[r²SCANh] AlB3Ga2N6 (space group R3), pressurized to 3 GPa: theoretical band gap = 2.81 eV
[LDA] O2SnZn (space group P21/m): theoretical band gap = 0.87 eV
[PBE] GeSi5 (space group Pmma): theoretical band gap = 0.58 eV
[rSCAN] O4Sn3Zn (space group Amm2): theoretical band gap = 0.96 eV
[PBE] LuCu5 (space group F-43m), +1% biaxial strain in the (001) plane: theoretical band gap = 0.00 eV
[revTPSS] HfO4V (space group I-4m2), initialized in the I-4m2 phase: theoretical band gap = 0.00 eV
[HSE06@PBE] In4S3Se (space group P-3m1): theoretical band gap = 1.44 eV
[RPBE] Cu5Pt (space group P4/mmm), cell parameters taken from NiCu5: theoretical band gap = 0.00 eV
[GW (G0W0@PBE)] ZrO2 (space group P42/nmc), at 1.5 GPa: theoretical band gap = 5.55 eV [experiment: ZrO2 (tetragonal, P42/nmc) at ambient pressure: band gap = 5.8 eV]
[PBE] SrCaTi2O6 (space group I-42m): theoretical band gap = 2.18 eV
[PBEsol] BiGaGeSe4 (space group I-4m2), pressurized to 4 GPa: theoretical band gap = 0.00 eV
[LDA (VWN)] Cu3Ni3Sn2 (space group R-3m): theoretical band gap = 0.00 eV